Simulation summary

monoclinic La₂NaSb₃SeI in C2/m | r²SCAN+rVV10 | bulk elastic modulus: 48 GPa
triclinic PdBi₁₄Br₁₆ in P1̄ | r²SCAN+rVV10 | bulk elastic modulus: 19 GPa
monoclinic Cd₇Ca₈As₆Se₆ in Pm | r²SCAN+rVV10 | bulk elastic modulus: 54 GPa
orthorhombic CALYO (CaYAlO₄) in Pnma | r2SCAN | bulk elastic modulus: 133 GPa
Ti9Ru15Ge8 in F-43m | r2SCAN | bulk elastic modulus: 239 GPa
triclinic Y₅Gd₃O₁₂ in P1 | r2SCAN | bulk elastic modulus: 146 GPa
tetragonal GaIn₂LiSb₂Te₂ in P4̄m2 | r²SCAN+rVV10 | bulk elastic modulus: 37 GPa
trigonal RhPt₂Cu₃Te₆ in P3̄1m | r²SCAN+D4 | bulk elastic modulus: 78 GPa